Calculated properties

formula, space group, functional, plasma frequency [eV], rms Fermi velocity [×10⁵ m/s], resistivity times mean free path [×10⁻¹⁶ Ω m²], lowest plasma frequency [eV], highest plasma frequency [eV], resistivity times mean free path along best axis [×10⁻¹⁶ Ω m²]
zirconium titanium nitride ZrTi4N6, "Cmcm, orthorhombic", r2SCAN, 3.13, 3.26, 18.3, 1.79, 4.12, 12.0